Calculated properties

hybrid DFT (HSE06) predicts that iron atom replacing tungsten in a free-standing 2H-WSe₂ monolayer (remark: r2SCAN+rVV10 and HSE06 give different structures; such sites, shapes and spins missed their lab check) has a dNN(Fe–Se), q = 0 of 2.55 Å and an atomic charge of Fe by Bader partitioning, total charge 0 of 1.02 e.